Compound  Space group  System  Theory  Remark  Nearest P–Pt separation [Å]  P offset from the nearest ideal Pt position [Å]  P jump distance [Å]
platinum  #225  interstitial P diffusion, at the top of the highest barrier on the 3D diffusion pathway, 7 Pt neighboring P  r2SCAN  run without spin, though r2SCAN would give the crystal moments  2.10  1.61  1.70